compound	space group	system	experiment	functional	remark	ionization potential [eV]
(100)-oriented Ga6P3Sb2As surface	C2	18.4 Å film	-	GGA-PBEsol	-	4.78
(100)-oriented HfBaTe3 surface	Pnma	4.0 Å film	-	GGA-PBEsol	-	4.64
BiSbSeTe2	R3m	sheet, 2 layers	-	r2SCAN+D3(BJ)	doubtful	5.06
(11-20)-oriented B3PAsSb surface	P3m1	6.8 Å film	-	PBE0@PBE	-	5.70
(11-20)-oriented InKS2 surface	R-3m	3.9 Å film	-	PBE0@PBE	-	6.36
(001)-oriented Au2K2GeSe4 surface	Fddd	11.8 Å film	-	r²SCAN	-	5.16
(11-20)-oriented wurtzite MgTe surface	P6_3mc	9.1 Å film	-	r2SCAN+rVV10	-	6.20
HfO2	Pca21	(100) surface, 10.4 Å film	-	GGA-PBE	-	7.18
(11-20)-oriented Ga2In3PAs4 surface	R3m	8.4 Å film	-	GGA-PBE	-	4.99
MoSeTe	P-3m1	sheet, 2 layers	-	HSE06@PBE	-	5.50
(11-20)-oriented NiLiO6I surface	P312	9.9 Å film	-	vdW-DF2	-	7.43
In2SeS	Cm	sheet, 2 layers	-	PBE+D3(BJ)	doubtful	5.63
1T-PtSSe	-	free-standing 2D crystal, 2 layers	-	LDA	doubtful	5.90
(010)-oriented Ge2N2O surface	Cmc2_1	5.8 Å film	-	HSE06@PBE	-	7.27
(11-20)-oriented ZnMgSSe surface	R3m	4.0 Å film	-	r²SCAN	-	6.34
(11-20)-oriented BiTlSeTe surface	R3m	8.7 Å film	-	optB88-vdW	-	4.72
(11-20)-oriented Al2CS surface	R-3m	6.4 Å film	-	rev-vdW-DF2	-	4.69
YTaO4	I-4m2	(100) surface, 4.0 Å film	-	GGA-PBEsol	-	7.07
TaAs	I41md	(100) surface, 3.4 Å film	-	HSEsol	-	5.18
(010)-oriented AgNaH2F4 surface	C2/m	8.8 Å film	-	GGA-PBEsol	-	5.75
Sn2ZrSe6	C2/m	free-standing 2D crystal, 1 layer	-	r2SCAN+rVV10	-	6.21
MoTe4Br	P-1	free-standing 2D crystal, 1 layer	-	r2SCAN+rVV10	-	5.31
cubic SrF2	Fm-3m	(311) surface, 10.4 Å film	SrF2 (Fm-3m): ionisation energy 10.96 eV (printed as work function, counted from valence band top)	WC	-	6.62
(10-10)-oriented GaInAl2O6 surface	P-3m1	10.9 Å film	-	LDA	-	6.16